DFT results

compound, symmetry, functional, result, experimental value
trigonal TaRh2B2, "P31, trigonal", DFT-PBE, density 11.88 g/cc; energy relative to competing phases -21 meV per atom; cohesive energy of the solid 7.01 eV per atom; D(E_F) 0.41 per eV per atom, -
monoclinic manganic fluoride (MnF3), "C2/c, monoclinic", PBE+U, density 3.34 g/cc, "density = 3.701 g/cm³ (monoclinic, VF3 type, powder, 291 K, X-ray diffraction)"
rhombohedral Ag3SbS4, "R3c, rhombohedral", DFT-r2SCAN, density 5.42 g/cc; cohesive energy of the solid 2.93 eV per atom, -
tetragonal Cs2CeI6, "P4/mnc, tetragonal", DFT-PBE, density 4.20 g/cc; cohesive energy of the solid 2.92 eV per atom, -
triclinic LiB2O3, "P-1, triclinic", DFT-r2SCAN, density 2.14 g/cc; energy relative to competing phases 150 meV per atom; cohesive energy of the solid 6.01 eV per atom, -
Lu2BeO4, Pnma, DFT-r2SCAN, density 8.14 g/cc; energy relative to competing phases 42 meV per atom; cohesive energy of the solid 6.97 eV per atom, -
tetragonal BaPt2O4, "I41/a, tetragonal", DFT-r2SCAN, density 9.50 g/cc; cohesive energy of the solid 4.92 eV per atom; D(E_F) 0.484 per eV per atom, -
tetragonal RaMn2N2, "I4/mmm, tetragonal", DFT-r2SCAN, density 7.92 g/cc; energy relative to competing phases 22 meV per atom; cohesive energy of the solid 4.08 eV per atom, -